DFT results

indium oxide (space group Ia-3, #206), bixbyite, sheared along [11-1] on (011) planes, other stresses held at zero
functional: r2SCAN
volumetric strain at a shear strain of 21%: -0.5 %
volumetric strain at a shear strain of 24.5%: -0.3 %
volumetric strain at a shear strain of 28%: 0.6 %

loss of one H atom from adsorbed CH3CH(CH3)NH2 to the surface, forming CH3CH(CH3)NH* and H*, on Al-terminated Ni2Al3(10-11)
functional: harmonic transition-state theory on optB88-vdW//rev-vdW-DF2
remark: the same calculation in rev-vdW-DF2 missed its lab check on barriers
log₁₀ of the forward rate constant kf (s⁻¹) at 200 °C: 7.1
log₁₀ of the forward rate constant kf (s⁻¹) at 300 °C: 8.2
log₁₀ of the forward rate constant kf (s⁻¹) at 400 °C: 9.0
log10 of the backward rate constant in site⁻¹ s⁻¹ at 300 °C and unit coverages: -2.0
log10 of the reactive sticking probability at 300 °C: 0.0

interstitial oxygen close to the interface between Al2O3 and Al0.25Ga0.75N(0001), 0.9 Å into the amorphous Al2O3 from interface 1, the Ga face, (0001), of Al0.25Ga0.75N against Al2O3, bonded to 3 Al at charge +1, bonded to 3 Al at charge -2
functional: r2SCAN
remark: one site in one model; the defect moves or rebonds away from this site; the same calculation in HSE06 missed its lab check
effective correlation energy U_eff at charge state -1: -0.15 eV

triniobium aluminide (space group Pm-3n, #223), disorder due to antisite defects, long-range order parameter S = 0.00, with 1 fully ordered and 0 fully disordered
functional: r2SCAN on PBEsol geometries
N(EF): 0.81 states/(eV atom)
per-atom energy increase over the pristine crystal: 0.143 eV/atom

zinc telluride (space group F-43m, #216), Ge substitutional on Zn (GeZn), total magnetic moment 1 μB for q = +1 and 0 μB for q = 0
functional: HSE06
total mass-weighted distortion ΔQ (+1/0): 3.07 amu^½ Å
maximum atomic displacement between charge states +1 and 0: 0.12 Å

monoclinic hafnium oxide (space group P2_1/c, #14), complex formed by a C substitutional on O and a La substitutional on Hf (CO–LaHf), oxygen site having 4 hafnium neighbours, mean distance 2.20 Å, excess of spin-up over spin-down worth 1 μB at charge 0 and 0 μB at charge -1
functional: DD-r2SCAN
remark: the host also self-traps holes; such values missed their lab check
spectral width of the emission at T = 0 K (h⁺ capture, initial q = -1): 0.53 eV

wurtzite aluminum nitride, complex formed by a Sc substitutional on Al and a vacancy on the N sublattice (ScAl–VN), q = +1
functional: r2SCAN
remark: such values missed their lab check
mean N 1s BE shift vs. defect-free bulk in the initial-state approximation (2 atoms 2.5 Å from the defect centre, lower-valued of 2 groups at this distance): 0.32 eV
N 1s BE shift vs. defect-free bulk in the initial-state approximation (single atom 2.5 Å from the defect centre, higher-valued of 2 environments at this distance): 0.42 eV
N 1s EB(defective) − EB(pristine) in the initial-state picture for an atom 2.8 Å from the defect centre: 1.06 eV
mean N 1s BE shift vs. defect-free bulk in the initial-state approximation (3 atoms 3.2 Å from the defect centre, lower-valued of 2 groups at this distance): 0.70 eV
N 1s BE shift vs. defect-free bulk in the initial-state approximation (single atom 3.2 Å from the defect centre, higher-valued of 2 environments at this distance): 0.74 eV
ΔEB(N 1s) relative to the perfect crystal (initial state, mean of 2 atoms 3.6 Å from the defect centre): 0.65 eV

alpha-alumina (space group R-3c, #167), complex formed by a C substitutional on O and a Ge substitutional on Al (CO–GeAl), most stable geometry for each charge state
functional: HSE06
remark: not checked against measurements
lowest of the three principal elastic dipole components, charge -1, Fermi level pinned to the VBM (positive = lattice dilation): 7.3 eV
intermediate principal value of the elastic dipole tensor (positive = expansive) for charge state -1, Fermi level at the VBM: 16.9 eV
largest eigenvalue of the defect force-dipole tensor at charge -1, with the Fermi level at the valence band edge (positive when the defect expands the lattice): 20.2 eV

clean β-Si3N4(0001) slab, C atom (bonded to H and 2 C, and to Si of the surface) of intact adsorbed HfCp(NMe2)3, areal coverage of 0.67 per square nanometer
functional: r2SCAN on r2SCAN+rVV10 geometries
remark: the surface is metastable, as it has a lower form; partly dissociated, with a bond stretched by over 18%; at best metastable, as a reacted form is lower
ground-state Bader charge of C: -0.62 e
final-state partial charge on C from Bader analysis, including the charge of the core hole: -1.40 e
increase in the adsorbate's Bader electron population with the core hole (an overestimate of the charge transfer): 0.26

reaction SiH2N(C(CH3)(NCH3))(CH3)* ⟶ Me-amd* + SiH2* on a NiSi(010) slab terminated by Ni and Si (cell axes ordered b < a < c), Me-amd: N,N'-dimethylacetamidinate
functional: r2SCAN+rVV10//rev-vdW-DF2
remark: the same calculation in rev-vdW-DF2 missed its lab check
reaction barrier measured from the adsorbed reactant: 0.49 eV

trimolybdenum silicide (space group Pm-3n, #223), Li substitutional on Mo (LiMo)
functional: r2SCAN
Bader charge on Li: 0.83 e
μ(Li): 0 μ_B
relaxation volume: -2.2 Å^3
shortest lithium-molybdenum distance: 2.41 Å
shortest lithium-silicon distance: 2.67 Å

anatase TiO2 (space group I41/amd), Co on Ti's site, charge 0, spin 1/2, about C2v symmetry, nucleus: O with 1 Co at 1.77 Å and 2 Ti at 2.00 Å, 1.77 Å from the atom with the most spin
functional: DD-PBE0 on HSE06 geometries
remark: a lower, rearranged state exists
¹⁷O isotropic hyperfine coupling constant: -11.2 MHz
¹⁷O dipolar hyperfine coupling T (A∥ = a_iso + 2T): -31.1 MHz
oxygen-17 quadrupole coupling constant (QCC): -3.90 MHz
atomic spin population (Voronoi partitioning): 0.165 electrons

amorphous indium gallium oxide with an atomic In:Ga ratio of 1:5, O atom (bonded to 1 In and 2 Ga at 1.83 to 2.21 Å), defect-free quenched configuration #4
functional: r2SCAN
remark: such values missed their lab check; a learned potential made the glass
NQCC C_Q for ¹⁷O: -4.34 MHz
EFG tensor asymmetry: 0.80

interstitial O in amorphous In-Ga oxide (In:Ga = 1:1), at a site where it rests at charge 0 as a peroxide ion, with O bonded to Ga at 1.90 Å, In at 2.18 Å, In at 2.53 Å, and O bonded to In at 2.13 Å, In at 2.43 Å
functional: HSE06 (relaxed in HSE06)
remark: a learned potential made the glass; not checked against measurements, and a related check on crystals missed; one site in one model; a lower form of another sort isn't counted
correlation energy U including structural relaxation: -0.79 eV

A-type lanthanum oxide, complex formed by a Sr substitutional on La and an Y substitutional on La (SrLa–YLa), q = -1
functional: r2SCAN
q_Bader(O) for one atom 1.3 Å from the defect center: -1.40 e
q_Bader(O) for one atom 1.9 Å from the defect center: -1.46 e
q_Bader(O) for one atom 3.0 Å from the defect center: -1.39 e
O Bader charge averaged over 2 atoms located 3.1 Å from the center of the defect: -1.38 e
q_Bader(O) for one atom 3.2 Å from the defect center: -1.38 e
q_Bader(La) for one atom 3.2 Å from the defect center: 2.09 e

molybdenum monocarbide (space group P-6m2, #187), vacancy-assisted Zn migration, C-substitutional, in a pair with V_C, rich limits at Δμi = 0 or zero vacancy formation energy, whichever is reached first, without other compounds
functional: PBEsol on r2SCAN geometries
remark: the same calculation in r2SCAN missed its lab check; diffusion in real samples may be far faster
diffusion activation energy at the equilibrium vacancy concentration under Mo-rich conditions: 3.32 eV
diffusion activation energy at the equilibrium vacancy concentration under C-rich conditions: 3.77 eV

reaction Rh(CH2CHCHCH2)Cp(g) + 9 HCOOH(g) → Rh(s) + 18 CO(g) + 29/2 H2(g)
functional: ωB97M(2) with measured sublimation enthalpies
remark: the same calculation in ωB97M-V missed its lab check
ΔH(298 K) of reaction: 12.58 eV

Ta2Si (space group I4/mcm), free-standing 0.85 nm diameter [001] nanowire, 18 atoms per repeat, as Ta12Si6
functional: r2SCAN
remark: magnetic here, unlike the bulk, perhaps spuriously; functionals differ widely on its moments
maximum atomic magnetic moment: 0.34 μ_B
minimum atomic magnetic moment m_min (negative when opposite to the largest moment): -0.13 μ_B
summed site magnetic moments Σm_i per 18-atom cell: 0.65 μ_B

Al(C2H5)Cl adsorbed on Al/Cu-terminated η2-CuAl(001) (axes b < c < a)
functional: optB88-vdW//rev-vdW-DF2
remark: the same calculation in rev-vdW-DF2 missed its lab check
reaction energy to form it from solid aluminum and gaseous CH4, HCl and H2: -1.16 eV

monoclinic gallium oxide, complex formed by a Ca substitutional on Ga and a vacancy on the O sublattice (CaGa–VO), O site with 3 Ga neighbours at a mean 1.91 Å and Ga site with 6 O neighbours at a mean 2.00 Å, magnetic moment 0 μ_B at q = +1 and 1 μ_B at q = 0
functional: HSE06
remark: one charge is never the lowest (negative U); one vibration describes it poorly; the host also self-traps holes; from an extrapolated curve; such barriers missed their lab check, and real ones can be far lower
Marcus hole-capture barrier, q = 0: 0.21 eV

N2H4 on the (110) surface of molybdenum precovered with 1.7 C6H6 species per nm², simulation cell of 1.75 nm² in the surface plane
functional: rev-vdW-DF2
Bader charge on the adsorbate (net): -0.03 e
Δφ on adsorption: -0.41 eV
highest harmonic wavenumber of the adsorbate: 3322 cm^-1

amorphous indium zinc oxide with an atomic In:Zn ratio of 2:1, Zn atom (bonded to 4 O; 3.16 Å from the defect) at interstitial H (charge +1; as a hydroxyl; nearest metals Zn at 2.4 Å, Zn at 2.5 Å, Zn at 2.5 Å, In at 2.8 Å and Zn at 2.9 Å)
functional: r2SCAN
remark: such values missed their lab check; a learned potential made the glass
⁶⁷Zn C_Q: 25.6 MHz
EFG tensor asymmetry: 0.20

amorphous mixed oxide of indium, gallium and zinc in the atomic proportions 3:1:1, In atom (with a share of the trapped electrons; neighbours O at 2.15, 2.20, 2.24, 2.27 and 2.44 Å; nearest metal In at 2.93 Å; 1.95 Å from the defect) at an O vacancy (charge 0; the missing O was bonded to 3 In and 1 Zn; nearest metals In at 2.0 Å, In at 2.1 Å, Zn at 2.5 Å, In at 2.7 Å and Zn at 2.9 Å)
functional: LAK on r2SCAN geometries
remark: such values missed their lab check, which had only other elements; a learned potential made the glass; it may ionize in a larger cell
¹¹⁵In quadrupolar coupling constant C_Q: -114 MHz
EFG tensor asymmetry: 0.80

(101) face of alpha-cristobalite SiO2 carrying 4.9 hydroxyls per square nanometre as single silanols, C atom (in C2H5Cl3W; bonded to 2 H, C and W) of the adsorbed product of the step O-WCl4* + BEt3 → O-WEtCl3* + BEt2Cl (earlier: WCl5 binds at O-H and loses Cl as HCl), areal coverage of 0.61 per square nanometer
functional: PBEsol ΔSCF on r2SCAN+rVV10 geometries
remark: not checked against measurements; the product may have lower forms
core-level C 1s binding-energy shift (relative to C bonded to 3 H and C in gaseous BEt3): -0.54 eV